MnGe3O8 (310) in Immm / r²SCAN / surface energy 1.45 J/m²
NiCs3O3 in C2/m / r2SCAN+U / volume 23.1 Å³ per atom